According to r²SCAN, ordered Mg0.25Cd0.25Zn0.25Hg0.25Te [Pmm2] (-2% [010] uniaxial strain) has a volume per atom of 32.9 A^3/atom.
According to MACE-MPA-0 (machine-learned potential), SrMgLa2O5 [Immm] has a bulk modulus of 107 GPa.
According to HSE06, Ti4Mo3 [Cm] ((010) in-plane biaxial strain of -1%) has a density of states within about 0.2 eV of the Fermi energy of 0.744 states/eV per atom, an elastic strain energy of 3.131 meV/atom and a mean in-plane normal stress in the tension-positive convention of -3.149 GPa.
According to PBEsol, K2SnAs2 [Ibam] has a hole effective mass m_h* harmonically averaged over directions of 1.237 m_0.